Q: What does r²SCAN+rVV10 give for C14H12ClCoN11 [P21]?
A: The ΔEf is -0.04 eV atom⁻¹.

Q: What does r2SCAN give for Zr₆RhAl₂ [P-62m, no. 189]?
A: The mean atomic volume is 20.7 Å³/atom.

Q: What does r2SCAN give for NaPbScF₆ [P-31c, no. 163]?
A: The mean atoms-in-molecules (AIM) charge on Na is 0.90 e, the mean atoms-in-molecules (AIM) charge on Pb is 1.66 e, the mean atoms-in-molecules (AIM) charge on Sc is 2.24 e and the mean atoms-in-molecules (AIM) charge on F is -0.80 e.

Task: estimate the r2SCAN result for Li₂Nb₂OsIrGa₂ [P-4m2, no. 115].
Answer: resistivity–mean free path product along the worst axis 14.0 ×10⁻¹⁶ Ω m²